Computed values

Calculations on cobalt at the palladium position (Co_Pd) (site 2 of 4) in Sn2AgPd9 (P4/mmm) (on 1 of 18 sublattice sites) with MACE-MPA-0 (machine-learned potential) yield a substitution energy of 1.10 eV.